Compound; Case; Functional; Remark; Normal kinetic energy of the departing fragment at 12.3 fs [eV]; Normal kinetic energy of the departing fragment at 25.65 fs [eV]; Normal kinetic energy of the departing fragment at 38.64 fs [eV]; Normal kinetic energy of the departing fragment at 54.2 fs [eV]; Normal kinetic energy of the departing fragment at 71 fs [eV]; Normal kinetic energy of the departing fragment at 90.57 fs [eV]
(001) surface of monoclinic HfO₂, bare and reconstructed; recoil ejection of Hf from the surface, kick 50° from the outward normal at a random open azimuth to the Hf atom, which has 5 Hf-O bonds to the surface and lies 0.92 Å below the highest atom, 1.06 nm² cell at 0 K, one trajectory after a recoil of 41.04 eV, the departing fragment being the kicked atoms with any ligands that hung on them, less any that have broken away; r2SCAN molecular dynamics; may be off, as the trajectory didn't conserve energy well; 16.02; 13.86; 10.85; 8.54; 6.30; 5.85